Calculated properties

We ran optB88-vdW on ZnSbBiSe (P4/nmm, tetragonal) (at 3 GPa) and found that its density of states within about 0.2 eV of the Fermi level is 0.314 states/eV per atom.
We ran LDA on CSi11 (R3) and found that its formation energy is 0.1 eV/atom.
We ran LDA on Sn2Ge3Se4Te (I4mm) and found that its volume is 24 Å³/atom.
We ran PBE+D3 on ordered Mg<sub>0.5</sub>Zn<sub>0.5</sub>O (P3m1, trigonal) (biaxially strained by +1% in the (0001) plane) and found that its volume is 12 Å³/atom.
We ran LDA on LiAuSb (P4222) (remark: doubtful: it includes the strain energy of another functional's geometry) and found that its formation energy is -0.2 eV/atom.
When α-quartz SiO2 (P3221) (+2% biaxial strain in the (0001) plane) is calculated with PBEsol+D3(BJ), the energy relative to the unstrained cell is 2.531 meV/atom and the mean in-plane stress, positive in tension is 1.619 GPa.
When BiSb<sub>3</sub>Se<sub>2</sub>Te<sub>4</sub> (Cm, monoclinic) (biaxially strained by +0.8% in the (001) plane) is calculated with PBEsol, the volume is 31 Å³/atom.
We ran PBE+D3(BJ) on SnNbS2Se2 (P3m1) and found that its lattice constant a is 3.505 Å, its lattice constant c is 11.96 Å, its density is 5.662 g/cm³ and its mean distance to the nearest neighbour is 2.583 Å.
We ran SCAN on rutile NbO2 (P42/mnm) and found that its density of states within about 0.2 eV of the Fermi level is 0.459 states/eV per atom.
When CsAg<sub>4</sub>Se<sub>3</sub> (P4/mmm, tetragonal) is calculated with LDA, the density of states at the Fermi level is 0.379 states/eV per atom.
When Mo<sub>3</sub>Si (Pm-3n, cubic) (lattice fixed to that of Cr<sub>3</sub>Si) is calculated with PBEsol (remark: doubtful), the density of states within about 0.2 eV of the Fermi level is 0.403 states/eV per atom.
We ran PBEsol on BiAlO<sub>3</sub> (R3m, rhombohedral) and found that its lattice constant a is 5.355 Å, its lattice constant c is 6.703 Å, its density is 8.497 g/cm³, its mean distance to the nearest neighbour is 1.946 Å, its shortest distance from Bi to its first shell of neighbours is 2.275 Å and its longest distance from Bi to its first shell of neighbours is 2.275 Å. Experiment gives BiAlO3 (perovskite, R3c) a density of 8.201 g/cm³ (from unit-cell volume).
We ran PBEsol on Hf2VN3 (P21/m) (spins ferromagnetic) and found that its net magnetic moment is 0.2 μB/atom.
We ran r2SCAN+D3(BJ) on Ga<sub>5</sub>AlN<sub>6</sub> (R3, rhombohedral) (uniaxially strained by +0.5% along [0001]) and found that its hole mass (harmonic mean over directions) is 0.493 m_e.
When ordered Sc<sub>0.5</sub>In<sub>0.5</sub>N (Amm2, orthorhombic) is calculated with PBEsol, the hole mass (harmonic mean over directions) is 0.662 m_e.
We ran revTPSS on manganochromite (MnCr<sub>2</sub>O<sub>4</sub>) and found that its largest spin moment on one atom is 4.273 μB.